Simulation summary

Calculations on HCOOH on amorphous SiO2 with 4.1 Si-CH3 groups/nm² (molecular adsorbate, areal density 0.69 nm⁻²) with HSE06-D3//r2SCAN+rVV10 (remark: not checked against measurements; one small patch, and a learned potential made the glass; at best metastable, as a reacted form is lower in r2SCAN+rVV10) yield an adsorption energy, negative when adsorption is favourable of -0.54 eV.